DFT results

GW (G0W0@r2SCAN) run on tetragonal potassium sulfhydrate (KHS) (I4/m), start: r²SCAN finished: theoretical band-gap energy = 5.79 eV
r2SCAN run on KLa5H5S4 (R3m) finished: theoretical band-gap energy = 0.00 eV